Computed values

Task: estimate the transition-state theory on r2SCAN+rVV10 result for the etch step (*Si)3Si(OH) + HF(g) → (*Si)2SiF(OH) + *SiH (HF breaking the Si-Si back bond) on Si(111):OH (one OH bound to each first-layer Si) (simulation box with 1.15 nm² in-plane area) (remark: this method missed its lab check on barriers).
Answer: log10 of the rate of crossing the barrier in s⁻¹ (from the gas at 1 Torr, per free site, 250 °C) -5.9, log10 of the rate of crossing the barrier in s⁻¹ (from the gas at 1 Torr, per free site, 600 °C) -2.4, log10 of the rate constant of crossing the barrier in s⁻¹ (from the adsorbed state, 25 °C) -14.8, log10 of the rate constant of crossing the barrier in s⁻¹ (from the adsorbed state, 250 °C) -2.9 and log10 of the rate constant of crossing the barrier in s⁻¹ (from the adsorbed state, 600 °C) 3.5

Task: estimate the RPBE//rev-vdW-DF2 result for (CH₃)₂NNH₂(ads) → CH₃N(CH₂)NH₂(ads) + H(ads) on Ir(111) at a CO precoverage of 7.8 nm⁻² (slab area 1.03 × 10⁻¹⁴ cm² per cell) (remark: the layer rearranges into a higher form than its reference, and a lower one may exist; any barrier to entering the layer is left out).
Answer: energy of the transition state relative to the gas-phase reactant 2.34 eV

Task: estimate the DFT (r2SCAN) result for W on Ga's site with added H near the interface of amorphous SiO₂ on amorphous InGaZnO₄ (model 2) (a-InGaZnO₄ side of interface 1, d = 1.8 Å) (remark: one site in one model; the passivant doesn't stay bonded at the defect; this method missed its lab check).
Answer: O-H bond length (charge state +4) 1.001 Å, harmonic O-H stretch wavenumber (charge state +4) 3019 cm-1, anharmonic O-H stretch wavenumber (charge state +4) 2629 cm-1, harmonic O-D stretch wavenumber (charge state +4) 2197 cm-1 and anharmonic O-D stretch wavenumber (charge state +4) 1995 cm-1

Q: What does DD-RSH-CAM give for an Y-on-In substitution (YIn) in c-In₂O₃ (24d Wyckoff site with 6 oxygen neighbors, average site–O distance 2.19 Å) (remark: a further charge may be stable)?
A: The only stable charge is 0.00 e.

Q: What does r2SCAN+rVV10 give for the Pt_2 cluster on Mo(110) with a 1/2 ML (2×1) O overlayer in threefold hollows (lowest-energy motif found, surface reactions not excluded) (remark: may include a change of the surface itself; it reacts with the surface, and a lower structure may well be missing)?
A: The shortest Pt-Pt distance within the cluster is 2.79 Å, the shortest distance to a surface Mo atom is 2.50 Å, the net Bader charge on the cluster is -1.20 e, the net Hirshfeld spin moment on the cluster is 0.0 μB and the adhesion energy against the free cluster frozen in this shape (positive if bound) is 9.36 eV.

Q: What does DFT (r2SCAN) give for a S–vacancy defect pair (SAs–VIn) in CuAu-I ordered In₀.₅Ga₀.₅As in P-4m2 (chemically ordered alloy, most stable configuration at every charge state) (remark: the spin is unsure; not checked against measurements)?
A: The relaxation volume (charge 0) is -24.2 Å³, the slope of the formation energy with tensile biaxial strain in the (001) plane (charge 0) is 162 meV/%, the slope of the formation energy with tensile strain under uniaxial stress along [100] of the tetragonal cell (charge 0, minimum over orientations) is 51 meV/% and the slope of the formation energy with tensile strain under uniaxial stress along [100] of the tetragonal cell (charge 0, maximum over orientations) is 109 meV/%.

Q: What does LAK with a full core hole on r2SCAN geometries give for an O atom (of a hydroxyl; neighbours In at 2.25 Å (which has 6 O), In at 2.25 Å (6 O), In at 2.63 Å (6 O); H at 0.972 Å; 0.97 Å from the defect) at interstitial H (charge +1; as a hydroxyl; nearest metals Ga at 2.5 Å, In at 2.5 Å, In at 2.6 Å, In at 2.6 Å and In at 3.1 Å) in amorphous In-Ga oxide (In:Ga = 3:1) (1 eV broadening, energy scale calibrated to ZnO's measured peak) (remark: such values missed their lab check; a learned potential made the glass)?
A: The onset of the O K-edge absorption (where the cross-section reaches 0.25 Mb) is 533.61 eV, the centroid of the O K-edge absorption (over 528 to 548 eV) is 538.85 eV, the peak energy of the O K-edge absorption (1st of 2 peaks) is 535.6 eV and the peak energy of the O K-edge absorption (2nd of 2 peaks) is 538.1 eV.

Task: estimate the RPBE result for Ag diffusion along the Σ7 (321)[-111] symmetric tilt grain boundary in fcc Rh (remark: the same calculation in r2SCAN missed its lab check).
Answer: migration barrier of the pair of substitutional Ag and a vacancy on Rh sites (along [-111]) 1.18 eV and migration barrier of the pair of substitutional Ag and a vacancy on Rh sites (along [1-45]) 1.44 eV

Q: What does PW6B95-D3(BJ)//ωB97X-D3(BJ) give for the gas-phase TiH₂F₂···BH₃ adduct formed prior to ligand exchange to TiH₃F and BH₂F (in the singlet electronic state) (remark: not checked against measurements)?
A: The enthalpy at 298 K relative to the separated reactants is -215.1 kJ/mol.

Q: What does ωB97X-D3(BJ) give for the transition state of the gas-phase protolysis AlH(CH3)2 + (CH3)2NNH2 → Al(CH3N(CH3)NH)(CH3)2 + H2 (singlet path)?
A: The H-H distance (forming bond) is 1.01 Å and the H-H Mayer bond order (forming bond) is 0.48.

Task: estimate the DFT (r2SCAN) result for a La–Si defect pair (LaAl–SiAl) in α-Al₂O₃ in R-3c (net charge -1 e) (remark: such values missed their lab check).
Answer: initial-state O 1s binding-energy shift from the perfect crystal (one atom 2.9 Å from the defect's centre) -1.77 eV, initial-state O 1s binding-energy shift from the perfect crystal (one atom 3.2 Å from the defect's centre) -0.75 eV, initial-state O 1s binding-energy shift from the perfect crystal (one atom 3.3 Å from the defect's centre) -0.82 eV, initial-state O 1s binding-energy shift from the perfect crystal (one atom 3.6 Å from the defect's centre) -0.75 eV, initial-state O 1s binding-energy shift from the perfect crystal (one atom 4.0 Å from the defect's centre) -0.81 eV and initial-state O 1s binding-energy shift from the perfect crystal (one atom 4.1 Å from the defect's centre) -0.77 eV

Task: estimate the ωB97M-V/SMD//B3LYP-D4 result for the first transition state in the aqueous oxidation of the Si-Si bond of Si(OH)3-Si(SiH3)2GeH3 (a cluster model of SiGe) by H2O2 (3 further explicit waters, etchant at 1 mol/L, multistep oxidation; at this point: Si-O forms and H transfer).
Answer: Si-Si Wiberg bond order (bond to the leaving group) 0.82, intrinsic atomic orbital charge on the central Si 1.55 e, intrinsic atomic orbital charge on the leaving Si -0.24 e and Si-O Wiberg bond order (forming bond) 0.35